methylated amorphous SiO2 with 2.8 Si-CH3/nm² and 1.4 OH/nm² (model of SiOCH), reaction OH* + APTES → C9H22NO3Si* + H2O (APTES = (3-aminopropyl)triethoxysilane), 1.45 nm² of surface per supercell by r2SCAN+rVV10 (remark: not checked against measurements; one patch of a glass that a learned potential made; the slab may have a lower form) => reaction energy with the products still adsorbed, referenced to the separated reactants -0.53 eV, net reaction energy with reactants and products at infinite separation -0.10 eV, energy cost of desorbing the volatile by-product 0.43 eV